Simulation summary

HSE06-D3(BJ)//r2SCAN+rVV10 run on α-cristobalite SiO2(101) with a single-silanol density of 4.9 nm⁻², reaction Ge-O-H* + InMe3 → Ge-O-InMe2* + CH4 (next cycle's ligand exchange; following O-H* + GeCl4 → O-GeCl3* + HCl and then O-GeCl3* + H2O → O-GeCl2(OH)* + HCl and then O-GeCl2(OH)* + H2O → O-GeCl(OH)2* + HCl and then O-GeCl(OH)2* + H2O → O-Ge(OH)3* + HCl; the grafted Ge is bonded to one O of the surface), periodic cell with a 1.63 nm² cross section finished: theoretical electronic gap of the thin slab model with its surface states prior to the reaction step = 7.57 eV, highest occupied orbital energy E_HOMO of the unreacted slab (vacuum level at zero) = -9.00 eV, E_LUMO of the slab vs. vacuum (before the step) = -1.44 eV, theoretical thin-slab band gap with surface states for the activated complex = 5.44 eV, theoretical thin-slab E_g including surface states after reaction and desorption of any gaseous byproduct = 5.67 eV, post-reaction HOMO level of the slab relative to E_vac (any gaseous by-product removed) = -7.35 eV
r2SCAN+rVV10 run on a-Si3N4 with 4.3 NH2/nm² and 4.3 NH/nm², etch step (*N)3Si(OH) + H2O(g) + H2O(g) → (*N)2Si(OH)2 + *NH + H2O(g) (H2O breaking the Si-N back bond, with a second H2O as the proton's relay), site: Si, initial bonds: O 1.65 Å, N 1.73 Å, N 1.78 Å, N 1.79 Å, bond broken: 1.78 Å, cell area: 1.16 nm² (remark: its edge-sharing tetrahedra may be unusually reactive; one patch of a glass that a learned potential made; one site of one small amorphous model; the surface is metastable, as it has a lower form) finished: theoretical band gap E_g of the thin slab after reaction (surface states included, any gas-phase product removed) = 3.88 eV